According to PBE+D3(BJ), a neutral Ga vacancy in InGaS2 (P-6m2) (32-atom cell, from the pure elements) has an E_f of 3.13 eV.
At the r2SCAN+rVV10 level, a neutral silicon vacancy (site 1 of 2) in kyanite (Al2SiO5) (32-atom simulation cell, with respect to the elemental phases) (remark: doubtful: it includes the strain energy of another functional's geometry) shows an E_f of 15.05 eV.
According to SevenNet-0+D3(BJ) (machine-learned potential), a neutral Te-on-Se antisite (next to 3 Mo) in WMoSe2Te2 (P3m1) (24-atom cell, from the pure elements) has an E_f of 0.50 eV.
According to MACE-MPA-0 (machine-learned potential), a neutral Li vacancy (next to 4 Au and 4 Li) in Li3Au (Fm-3m) (32-atom cell, Au-rich) has an E_f of -0.08 eV.
At the PBEsol level, a neutral silicon vacancy (site 2 of 2) in monoclinic ordered Si0.75Ge0.25O2 (C2, no. 5) (48-atom simulation cell, with respect to the elemental phases) shows an E_f of 16.32 eV.
At the PET-OMat-S (machine-learned potential) level, a neutral Se vacancy (site 1 of 2) in Cd2SSe (P3m1) (32-atom cell, from the pure elements) shows an E_f of 2.64 eV.
According to LDA, a neutral carbon-on-silicon antisite defect in tetragonal Si2GeC (P-4m2, no. 115) (32-atom simulation cell, with respect to the elemental phases) has an E_f of 2.69 eV.
At the PBEsol level, a neutral C vacancy in SiC (P63/mmc) (36-atom cell, Si-rich) shows an E_f of 1.91 eV.